Simulation summary

Crystal, Symmetry, Case, Theory, Remark, Result
MnPtCu2, "P4/mmm, #123", at 2.5 GPa, r2SCAN meta-GGA, -, density of states within about 0.2 eV of the Fermi level 0.209 states/eV per atom; mean Fermi velocity 7.486 10⁵ m/s; spin polarisation near the Fermi level -11.40 %; largest spin moment on one atom 4.152 μB; orbital moment of the most magnetic element 0.014 μB
monoclinic Pt3Si, -, -, r²SCAN-L, -, density of states within about 0.2 eV of the Fermi level 0.208 states/eV per atom
Cu2SnSb, P-6m2, -, r2SCAN meta-GGA, -, density of states within about 0.2 eV of the Fermi level 0.367 states/eV per atom
Cu2GeSTe2, "Imm2, #44", +0.75% shear strain between [100] and [010], r2SCAN meta-GGA, -, density of states within about 0.2 eV of the Fermi level 0.256 states/eV per atom; energy relative to the unstrained cell 0.080 meV/atom; shear stress 0.145 GPa
Pt2In, "P6_3/mmc, #194", -1% biaxial strain in the (0001) plane, LDA (VWN), -, density of states within about 0.2 eV of the Fermi level 0.288 states/eV per atom
PtCoCu6, "P4/mmm, #123", +1.6% biaxial strain in the (001) plane, DFT (PBEsol), -, "density of states within about 0.2 eV of the Fermi level 0.775 states/eV per atom; spin polarisation near the Fermi level -57.34 %; largest spin moment on one atom 1.416 μB; energy relative to the unstrained cell 2.077 meV/atom; mean in-plane stress, positive in tension 1.782 GPa"
Ag4SrCS, P-6m2, -, SCAN, -, density of states within about 0.2 eV of the Fermi level 0.229 states/eV per atom
TiIrRhIn, "I-4m2, #119", -, r²SCAN+SOC, -, density of states within about 0.2 eV of the Fermi level 0.292 states/eV per atom; mean Fermi velocity 6.366 10⁵ m/s
Z-phase NbCrN, -, -0.8% biaxial strain in the (100) plane, HSE06 hybrid DFT, -, density of states within about 0.2 eV of the Fermi level 0.270 states/eV per atom
Pd6In2SnSb, P-6m2, on the lattice of Ni6In2SnSb, r²SCAN-L, -, density of states within about 0.2 eV of the Fermi level 0.359 states/eV per atom
In3AuSb4, "P4/mmm, #123", -, MS-B86bl, -, density of states within about 0.2 eV of the Fermi level 0.512 states/eV per atom
Hg2BeTe3, "P-3m1, #164", -, HISS, -, density of states within about 0.2 eV of the Fermi level 0.433 states/eV per atom
CdI2-type HfTe2, -, "+1.6% uniaxial strain along [11-20], other dimensions held", rev-vdW-DF2, -, "density of states within about 0.2 eV of the Fermi level 0.279 states/eV per atom; mean Fermi velocity 4.320 10⁵ m/s; energy relative to the unstrained cell 1.620 meV/atom; uniaxial stress, positive in tension 1.168 GPa"
ScPd5Al4, "P4/mmm, #123", -, LDA (VWN), -, density of states within about 0.2 eV of the Fermi level 0.444 states/eV per atom
epsilon-Ti2N, -, +4.5% shear strain between [110] and [001], r2SCAN meta-GGA, -, density of states within about 0.2 eV of the Fermi level 0.456 states/eV per atom; energy relative to the unstrained cell 11.94 meV/atom; shear stress 6.900 GPa
Ti6Al2P, P-62m, -, r2SCAN meta-GGA, -, density of states within about 0.2 eV of the Fermi level 0.705 states/eV per atom
ordered GeS1.5Te0.5, -, sheet, HSE06 hybrid DFT, -, density of states within about 0.2 eV of the Fermi level 0.171 states/eV per atom
SrTaO3, I4/mcm, "+1.5% uniaxial strain along [110], other dimensions held", DFT (PBEsol), -, "density of states within about 0.2 eV of the Fermi level 0.242 states/eV per atom; energy relative to the unstrained cell 2.954 meV/atom; uniaxial stress, positive in tension 5.062 GPa"
Sc2Ir3Pb2, R3m, -, v2-sregTM, -, density of states within about 0.2 eV of the Fermi level 0.344 states/eV per atom
PdNi2CuIn2, "Cmmm, #65", -, MS0, -, density of states within about 0.2 eV of the Fermi level 0.679 states/eV per atom
Mn2IrRu2PtAl2, "P-4m2, #115", -, DFT-LDA, -, density of states within about 0.2 eV of the Fermi level 0.674 states/eV per atom; spin polarisation near the Fermi level 93.90 %; largest spin moment on one atom 3.196 μB
Nb3Ru4Sn, "R-3m, #166", -, r2SCAN meta-GGA, "doubtful: the average over energy may be far from the value at the Fermi level itself, and can even change the other way", density of states within about 0.2 eV of the Fermi level 1.147 states/eV per atom
rock-salt InSb, -, at 1 GPa, DFT (PBEsol), -, density of states within about 0.2 eV of the Fermi level 0.607 states/eV per atom; mean Fermi velocity 10.24 10⁵ m/s
Li5SbO4, "C2/m, #12", -, PBEsol+SOC, -, density of states within about 0.2 eV of the Fermi level 0.341 states/eV per atom